Compound, Space group, Case, Method, Remark, Result
CsGdS2, No. 194, -, r2SCAN+rVV10, -, root-mean-square displacement of Cs along one axis at 298 K 0.122 angstrom; root-mean-square displacement of Gd along one axis at 298 K 0.085 angstrom; root-mean-square displacement of S along one axis at 298 K 0.093 angstrom
3R-WS2, No. 160, mobile electrons, r2SCAN with spin–orbit coupling, "The undoped crystal's own electrons and holes change the coefficient by 10 μV/K or more up to 10¹⁸ per cm³ at 900 K, and the second set's often at heavier doping and lower temperature too. Those values hang on the gap, and on giving electrons and holes the same relaxation time. r2SCAN usually makes a gap too narrow. HSE06 gives these bands a gap of 1.45 eV", S at carrier concentration 1e+18 cm⁻³ and T = 900 K -685 μV K⁻¹; S at carrier concentration 1e+19 cm⁻³ and T = 900 K -525 μV K⁻¹; S at carrier concentration 1e+20 cm⁻³ and T = 900 K -333 μV K⁻¹; S at carrier concentration 1e+21 cm⁻³ and T = 900 K -168 μV K⁻¹
BaY2S4, Pnma, -, r2SCAN+rVV10, -, calculated direct gap Eg^dir 2.09 eV
Ho2NiGe6, Amm2, -, r2SCAN, -, a-axis resistivity at room temperature 35 μΩ cm; resistivity ρb at room temperature 27 μΩ cm; c-axis resistivity at room temperature 100 μΩ cm